Calculated properties

When the hydroxylated, reconstructed SrO-terminated (001) surface of tetragonal SrTiO3, with OH bridging two Sr and lattice OH, after adsorbing 5.0 HCl per nm² (in-plane supercell area: 1.21 nm2) is calculated with r²SCAN+rVV10 (remark: a rebuilt layer, which a real surface needn't reach; from a provisional projection), the mean pre-modification ICOHP of the unbroken back bonds to O for a lifted surface Sr atom that binds 3 added Cl is -1.04 eV and the mean ICOHP of unbroken Sr–O backbonds after surface modification (lifted surface Sr bound to 3 added Cl) is -0.92 eV.